Calculated properties

1. tantalum chromium nitride TaCrN2 (P-6m2): MACE-MPA-0 (machine-learned potential) lowest optical-branch frequency at the BZ center (negative for an imaginary mode) 131.2 cm^-1
2. ordered HgS0.25Se0.5Te0.25 (P3m1), lattice parameters set to Cd4SSe2Te values: Stillinger-Weber (force field) lowest optical-branch frequency at the BZ center (negative for an imaginary mode) 29.33 cm^-1
3. CuCdC2O6 (R-3): MACE-MPA-0 (machine-learned potential) lowest optical-branch frequency at the BZ center (negative for an imaginary mode) 109.8 cm^-1
4. Li3N (P6/mmm): AM05 lowest optical-branch frequency at the BZ center (negative for an imaginary mode) -82.40 cm^-1
5. bismuth lead tantalum oxide BiPb2TaO6 (Fm-3m): DFT-PBE lowest optical-branch frequency at the BZ center (negative for an imaginary mode) -207.8 cm^-1
6. orthorhombic Ca2Si, under +3.6% shear between [100] and [010]: DFT-PBEsol lowest optical-branch frequency at the BZ center (negative for an imaginary mode) 93.03 cm^-1
7. ReSSe (P-6m2): rev-vdW-DF2 lowest optical-branch frequency at the BZ center (negative for an imaginary mode) 18.97 cm^-1
8. ordered CdS0.5Se0.5 (P3m1), uniaxially strained by +0.5% along [0001]: Stillinger-Weber (force field) lowest optical-branch frequency at the BZ center (negative for an imaginary mode) 84.50 cm^-1
9. AgLi2Sb (Fm-3m): DFT-r2SCAN lowest optical-branch frequency at the BZ center (negative for an imaginary mode) 53.43 cm^-1
10. ordered In0.25Ga0.75Sb (R3m): DFT (LDA) lowest optical-branch frequency at the BZ center (negative for an imaginary mode) 30.78 cm^-1
11. cubic CaF2, uniaxially strained by +0.5% along [001]: DFT-PBE lowest optical-branch frequency at the BZ center (negative for an imaginary mode) 231.8 cm^-1
12. stannite Cu2ZnGeTe4: DFT-PBEsol lowest optical-branch frequency at the BZ center (negative for an imaginary mode) 51.28 cm^-1
13. CuPt-ordered In0.5Ga0.5Sb, -1% equibiaxial strain in (0001): DFT (LDA) lowest optical-branch frequency at the BZ center (negative for an imaginary mode) 34.69 cm^-1
14. ZnF2 (Fm-3m): DFT-PBE lowest optical-branch frequency at the BZ center (negative for an imaginary mode) 171.0 cm^-1, one-third of the trace of the high-frequency dielectric tensor 2.801, static refractive index n(0) averaged over directions 1.674, ne − no 0.000; vs expt.: ZnF2 (rutile, P42/mnm): refractive index 1.497 (single crystal)
15. ordered Sn0.25Si0.75 (Fmm2): DFT-PBE lowest optical-branch frequency at the BZ center (negative for an imaginary mode) 94.42 cm^-1
16. hcp Mg (P63/mmc), under 4 GPa: SCAN lowest optical-branch frequency at the BZ center (negative for an imaginary mode) 144.0 cm^-1